{"formula": "*CHCO → *CHC + *O over Mo(110)", "xc": "rev-vdW-DF2", "C-O distance in the transition state (breaking bond) [Å]": 1.57, "magnitude of the transition state's imaginary frequency (rigid slab) [cm-1]": 386, "net Bader charge on the adsorbate in the transition state [e]": -1.77, "zero-point correction to the forward barrier [eV]": -0.06}